Crystal & System & Method & Remark & Core-level C 1s binding-energy shift (relative to C bonded to H and 2 C in gaseous pyridine, 1.39 and 1.39 Å from its heavy neighbours) [eV] \\
\hline
non-crystalline SiO$_2$ carrying 4.1 OH per nm² of surface & C atom (in a molecule with no bond to the surface; bonded to H and 2 C; one of 3 alike) of intact adsorbed pyridine, adsorbate coverage of 0.69 per nm² & HSE06 ΔSCF on r2SCAN+rVV10 geometries & not checked against measurements; one small patch, and a learned potential made the glass; the surface is metastable, as it has a lower form & -0.15 \\